Simulation summary

gas-phase dissociation HfMe(OMe)⁻ → HfMe⁻ + OCH3; ωB97M-V//ωB97X-D3(BJ) (remark: not checked against measurements); dissociation energy D_0: 5.36 eV
gas-phase dissociation Nb(SiH3)F4⁺ (rearranged) → NbF4⁺ + SiH3; ωB97M-V//ωB97X-D3(BJ) (remark: not checked against measurements); dissociation energy D_0: 2.24 eV
the gas-phase dissociation InFI2⁻ → InFI + I⁻; ωB97M-V//ωB97X-D3(BJ) (remark: not checked against measurements); dissociation energy D_0: 1.99 eV
the gas-phase dissociation GeH2Et2⁺ → GeH2Et⁺ + C2H5; ωB97M-V//ωB97X-D3(BJ) (remark: not checked against measurements); dissociation energy D_0: 1.34 eV
gas-phase dissociation ZnMePh⁻ → ZnPh + CH3⁻; ωB97M-V//ωB97X-D3(BJ) (remark: not checked against measurements; the ion is at best metastable); dissociation energy D_0: 2.81 eV
dissociation of TiOF₂⁻ into TiF₂⁻ and O in the gas phase; ωB97M-V//ωB97X-D3(BJ) (remark: not checked against measurements; unsure, as CCSD(T) disagrees); dissociation energy D_0: 7.35 eV
gas-phase dissociation FeMe⁺ → Fe + CH3⁺; ωB97M-V//ωB97X-D3(BJ) (remark: not checked against measurements); dissociation energy D_0: 4.43 eV
the gas-phase dissociation RhMe(CO)3⁺ → RhMe(CO)2⁺ + CO; ωB97M-V//ωB97X-D3(BJ) (remark: not checked against measurements); dissociation energy D_0: 1.03 eV
the gas-phase dissociation TeBr⁻ → Te⁻ + Br; ωB97M-V//ωB97X-D3(BJ) (remark: not checked against measurements); dissociation energy D_0: 2.56 eV
dissociation of MnI₃⁻ into MnI₂⁻ and I in the gas phase; ωB97M-V//ωB97X-D3(BJ) (remark: not checked against measurements); dissociation energy D_0: 3.48 eV
gas-phase Sb⁻ formation from Sb(NH₂)⁻ by NH₂ elimination; ωB97M-V//ωB97X-D3(BJ) (remark: not checked against measurements); dissociation energy D_0: 2.28 eV
gas-phase dissociation BCl3(NMe3)⁻ (in loosely held pieces) → BCl2(NMe3)⁻ (as loosely held pieces) + Cl; ωB97M-V//ωB97X-D3(BJ) (remark: not checked against measurements; the ion is at best metastable; a dipole-bound anion wouldn't show in this basis); dissociation energy D_0: 4.15 eV
gas-phase dissociation SiMe2(SMe)⁻ → SiMe2⁻ + SMe; ωB97M-V//ωB97X-D3(BJ) (remark: not checked against measurements); dissociation energy D_0: 3.62 eV
gas-phase dissociation GeMe3(NEt2)⁺ → GeMe2(NEt2) + CH3⁺; ωB97M-V//ωB97X-D3(BJ) (remark: not checked against measurements); dissociation energy D_0: 5.95 eV
gas-phase dissociation TaCl3(NEtMe)⁺ → TaCl2(NEtMe)⁺ + Cl; ωB97M-V//ωB97X-D3(BJ) (remark: not checked against measurements); dissociation energy D_0: 4.68 eV
GeH₂F₂⁻(g) → GeH₂F(g) + F⁻(g); ωB97M-V//ωB97X-D3(BJ) (remark: not checked against measurements); dissociation energy D_0: 2.32 eV
gas-phase dissociation V(OMe)2⁺ → V(OMe) + OCH3⁺ (rearranged); ωB97M-V//ωB97X-D3(BJ) (remark: not checked against measurements); dissociation energy D_0: 4.81 eV
gas-phase dissociation Al(allyl)3⁻ (rearranged) → Al(allyl)2⁻ + allyl; ωB97M-V//ωB97X-D3(BJ) (remark: not checked against measurements); dissociation energy D_0: 1.78 eV
[InH₂(NH₃)]⁻ (loose complex) → H⁻ + InH(NH₃) in the gas phase; ωB97M-V//ωB97X-D3(BJ) (remark: not checked against measurements); dissociation energy D_0: 1.93 eV
the gas-phase dissociation 1-C4F8⁻ → CF2CFCF2 + CF3⁻, parent molecule: octafluoro-1-butene; ωB97M-V//ωB97X-D3(BJ) (remark: not checked against measurements); dissociation energy D_0: 2.29 eV
InFCl₂⁻(g) → InFCl(g) + Cl⁻(g); ωB97M-V//ωB97X-D3(BJ) (remark: not checked against measurements); dissociation energy D_0: 2.50 eV
reaction NbOBr⁺(g) → NbBr(g) + O⁺(g); ωB97M-V//ωB97X-D3(BJ) (remark: not checked against measurements); dissociation energy D_0: 13.36 eV
gas-phase dissociation MoOCl(NMe2)⁻ → MoO(NMe2) + Cl⁻; ωB97M-V//ωB97X-D3(BJ) (remark: not checked against measurements); dissociation energy D_0: 2.34 eV
gas-phase dissociation ZrCpH2⁺ → ZrCpH + H⁺; ωB97M-V//ωB97X-D3(BJ) (remark: not checked against measurements); dissociation energy D_0: 10.18 eV
gas-phase dissociation Si(NMe2)(OH)⁺ → Si(OH)⁺ + NMe2; ωB97M-V//ωB97X-D3(BJ) (remark: not checked against measurements); dissociation energy D_0: 2.15 eV
cleavage of free Zr(NH₂)₃⁺ into Zr(NH₂)₂ and NH₂ with the charge remaining on Zr(NH₂)₂; ωB97M-V//ωB97X-D3(BJ) (remark: not checked against measurements); dissociation energy D_0: 4.74 eV
gas-phase dissociation ZrCl(NMe2)⁻ → Zr(NMe2)⁻ + Cl; ωB97M-V//ωB97X-D3(BJ) (remark: not checked against measurements); dissociation energy D_0: 5.68 eV
the gas-phase dissociation Cr(OH)2⁻ → Cr(OH) + OH⁻; ωB97M-V//ωB97X-D3(BJ) (remark: not checked against measurements); dissociation energy D_0: 3.23 eV
the gas-phase dissociation Ru(allyl)(CO)3⁺ → Ru(allyl)(CO)2 + CO⁺; ωB97M-V//ωB97X-D3(BJ) (remark: not checked against measurements); dissociation energy D_0: 8.57 eV
gas-phase dissociation GeCl3(OEt)⁻ → GeCl2(OEt) + Cl⁻; ωB97M-V//ωB97X-D3(BJ) (remark: not checked against measurements); dissociation energy D_0: 1.91 eV
Ca + O⁻ dissociation channel of gas-phase CaO⁻; ωB97M-V//ωB97X-D3(BJ) (remark: not checked against measurements); dissociation energy D_0: 3.20 eV
gas-phase dissociation NiCpF⁺ → NiF⁺ + Cp; ωB97M-V//ωB97X-D3(BJ) (remark: not checked against measurements; spin-contaminated); dissociation energy D_0: 4.04 eV